crystal; symmetry; case; theory; remark; result
α-AlF₃; R3̄c; Br atom occupying a F lattice site (Br_F); r²SCAN with HSE06 band edges; "an unsure finite-size correction; the carriers may be the host's own; a charge may not be stable; the host's gap may be too narrow"; "trap level E_t − E_v (+3/+2) 0.33 eV; trap depth E_c − E_t (+3/+2) 10.19 eV"
amorphous InGaZnO4 of low density (5.53 g/cm³); -; "O atom (bonded to 1 Ga and 2 Zn; 2.27 Å from the defect) at an O vacancy with one H 4.3 Å away (charge +1; as H on metal; the missing O was bonded to 3 Ga and 1 Zn; the metals nearest to the vacant site are Ga at 2.1 Å, Zn at 2.2 Å, Ga at 2.4 Å, Ga at 2.5 Å and Ga at 3.1 Å)"; LAK on r²SCAN geometries; "such values missed their lab check; a learned potential made the glass; the structure isn't a minimum in HSE06"; oxygen-17 quadrupolar coupling C_Q 4.40 MHz
TiN (100) (bare starting surface, added fluorine coverage 22.4 nm⁻²); -; recoil ejection of TiF from the surface, center-of-mass impulse on TiF along the outward normal, with its Ti atom 1.77 Å below the highest atom and 5 Ti-N bonds to the substrate, cell area 0.71 nm², T = 0 K; r2SCAN meta-GGA; -; "pre-kick mean Ti-N bond length to the surface 2.15 Å; intragroup Ti-F bond length before the kick 1.76 Å; pre-recoil total Bader charge of the fragment 1.49 e; Bader charge on the kicked Ti atom before the kick 2.06 e; average QTAIM charge of the N atoms directly bonded to it before the impulse -1.59 e"
gas-phase protolysis Sc(Me-amd)3 + HI → Sc(Me-amd)2I + HMe-amd; -; HMe-amd: N,N'-dimethylacetamidine, Me-amd: N,N'-dimethylacetamidinate; ωB97M-V//ωB97X-D3(BJ); this method missed its lab check on transition metals' reaction enthalpies; "enthalpy of reaction at 298 K -40.4 kJ/mol; ΔG_rxn (100 °C, 1 bar) -60.7 kJ/mol; ΔG_rxn (200 °C, 1 bar) -66.6 kJ/mol; ΔG_rxn (300 °C, 1 bar) -72.5 kJ/mol; ΔG_rxn (400 °C, 1 bar) -78.4 kJ/mol"
GaP (F-43m) with Te on 1.56% of the P sites (3.9×10²⁰ cm⁻³); -; periodic array of neutral dopants, at the undoped r2SCAN lattice, no spin-orbit coupling; TASK on r²SCAN geometries; not checked against measurements; number of free electrons donated by each dopant atom 1
alpha-Al₂O₃; R3̄c; Li atom occupying an Al lattice site (Li_Al), charge -1, spin 1/2, about C1 symmetry, nucleus: O with 3 Al at 1.80 to 1.86 Å and 1 Li at 2.23 Å, 2.69 Å from the atom with the most spin; HSE06 hybrid DFT; -; "¹⁷O A_iso -3.99 MHz; A_dip(¹⁷O) (A∥ = A_iso + 2A_dip) -4.76 MHz; electric quadrupole interaction constant eQV_zz/h of O-17 3.68 MHz; asymmetry parameter η 0.16; ∫(ρ↑ − ρ↓) dV over the atom's Voronoi cell 0.025 electrons; s contribution to the site's PAW-sphere spin magnetisation 0.001 electrons"
MeCp-precovered Ru(0001) (1.9 ligands/nm²) with adsorbed O₂; -; simulation cell of 1.59 nm² in the surface plane; rev-vdW-DF2; an adsorbed state may be short-lived; "net charge of the adsorbed species by Bader analysis -0.92 e; ΔΦ (after minus before adsorption) 0.15 eV; highest-frequency harmonic mode of the adsorbate 574 1/cm"
nitrogen substituting for oxygen near the interface of amorphous Al₂O₃ on amorphous InGa₃Zn₂O₈; -; site with 2 Al and 1 Ga neighbors in amorphous Al₂O₃, 1.2 Å away from interface 1; HSE06 hybrid DFT; one site in one model; "net magnetic moment (spin only) in charge state +2 1 μB; shortest interatomic distance from the N atom to a bonded neighbour, O, charge state +2 1.352 Å; intrinsic atomic orbital (IAO) partial charge of N in charge state +2 -0.32 e; maximum on-site spin moment from Hirshfeld partitioning, on N, charge state +2 0.62 μB"
OH-terminated monoclinic ZrO₂(1̄11) (4.5 bridging OH nm⁻²); -; "band of the Hf-O stretch of OH bonded to Hf and Zr (mixed with the bend of OH bonded to Hf and Zr; Hf-O stretch of O bonded to Hf and two Zr; one mode per cell) at the reacting site after the step O-H* + HfCl4 → O-HfCl3* + HCl, lateral cell size 1.3 nm²"; r²SCAN+rVV10; "such values missed their lab check in r2SCAN+rVV10; the product may have lower forms; less sure, as it couples to atoms that were held"; harmonic frequency 597 1/cm
dissociation of adsorbed IrF₆ into adsorbed IrF₅ and F on Al/Ir-terminated IrAl(110) with 7.8 preadsorbed H atoms per nm²; -; simulation cell of 1.02 nm² in the surface plane; harmonic transition-state theory on RPBE//rev-vdW-DF2; "the layer rearranges into a higher form than its reference, and a lower one may exist; may be too fast, as any rise to the separated fragments isn't counted"; log10(reaction probability per collision from the gas) at 300 °C, site blocking by the layer ignored 0.0
diamond-cubic Ge; Fd3̄m; Bi substitutional neighboring an As substitutional (Bi_Ge–As_Ge), total magnetic moment 0 μB for q = +2 and 1 μB for q = +1; DD-r²SCAN; "one charge is never the lowest (negative U); the pair isn't bound at some charges"; "trap level E_t − E_v (+2/+1) 0.33 eV; trap depth E_c − E_t (+2/+1) 0.38 eV"
HI decomposition (HI* → H* + I*) over Cl-modified Mo(110) with 8.9 Cl adatoms per nm²; -; simulation cell of 1.12 nm² in the surface plane; harmonic transition-state theory on RPBE//rev-vdW-DF2; "the layer rearranges into a higher form than its reference, and a lower one may exist; the barrier may be too low, as DFT didn't follow the whole path; the reactant is unbound in this method, so this means little"; "log10 k_fwd (s⁻¹) at 200 °C 1.6; log10 k_fwd (s⁻¹) at 300 °C 3.4; log10 k_fwd (s⁻¹) at 400 °C 4.6"
amorphous gallium zinc oxide with an atomic Ga:Zn ratio of 5:1; -; "Ga atom (bonded to 4 O; 3.37 Å from the defect) at an O vacancy (charge +2; the missing O was bonded to 3 Ga; nearest metals Ga at 2.0 Å, Ga at 2.1 Å, Ga at 2.7 Å, Ga at 2.7 Å and Zn at 3.2 Å)"; r2SCAN meta-GGA; "such values missed their lab check; a learned potential made the glass"; "⁷¹Ga quadrupole coupling constant (C_Q) 16.7 MHz; electric field gradient asymmetry parameter 0.39"
the reaction Ta(CH3)NCl2* → TaNCl2* + CH3* on N-terminated ε-TaN(10-11); -; -; rev-vdW-DF2; this method puts whole depositions too far uphill; reaction energy for separately adsorbed reactants and products -0.52 eV
zinc-blende GaP; F-43m; Se on P's site next to a vacancy of P, in the lowest form on its migration path; HSE06 hybrid DFT; "a rival form or path lies close; not checked against measurements"; "lowest diagonal component of the elastic dipole tensor in its principal axes, for charge state -2 and a Fermi level at the valence band edge (positive if it swells the crystal) -10.4 eV; P_2 (principal elastic dipole components ordered P_1 ≤ P_2 ≤ P_3, positive = expansive), q = -2, E_F = E_VBM 4.5 eV; highest principal component of the elastic dipole tensor, P_max (charge state -2, Fermi level at the valence band maximum, positive for expansion of the host) 4.6 eV"
hydrogenated amorphous silicon carbonitride (SiCN:H) with 21% H (modelled as Si46N32C26H28); -; reaction Si-C + HCl → Si-Cl + H-C of one molecule with one Si-C bond, at one 1.94 Å bond picked for a low transition state, with the attacked Si bonded to 2 N and 2 C, and the leaving C to 4 Si at angles of 85°, 91° and 134° to the bond; r²SCAN+rVV10; "this method missed its lab check on reaction energies; the glass is a bond-switching model; this glass's gap and easiest reactions may be those of defects"; ΔE_r with respect to the isolated gas molecule and the empty glass host (exothermic if < 0) -0.06 eV